DFT results

## monoclinic HfO2 in P21/c, La on Hf's site next to interstitial Li, charge +1, spin 1/2, about C1 symmetry
r2SCAN on HSE06 geometries results
net spin magnetization summed over all Hf sites: -0.03 electrons
net spin magnetization summed over all La sites: 0.01 electrons
net spin magnetization summed over all Li sites: 0.00 electrons
net spin magnetization summed over all O sites: 1.02 electrons

## hafnon (HfSiO₄), scandium-on-hafnium substitution, defect charge 0, electron spin 1/2, point symmetry ~C1
HSE06 results
remark: a lower, rearranged state exists
net spin magnetization summed over all Hf sites: -0.01 electrons
net spin magnetization summed over all O sites: 1.03 electrons
net spin magnetization summed over all Sc sites: 0.00 electrons
net spin magnetization summed over all Si sites: -0.01 electrons